Simulation summary

Compound  Method  Remark  Zero-point vibrational correction to the crossing barrier from the adsorbed minimum [eV]
one B atom on free-standing monolayer h-BN with a four-atom hole (one B and its three neighbours)  r²SCAN+rVV10  bonds of the sheet break open; only between two bound sites, not for getting free; leaving the opening costs more; changing places with one of the sheet's atoms may be far easier  -0.01
one Cl atom on free-standing monolayer h-BN with a four-atom hole (one B and its three neighbours)  r²SCAN+rVV10  bonds of the sheet break open; only between two bound sites, not for getting free; leaving the opening costs more  0.02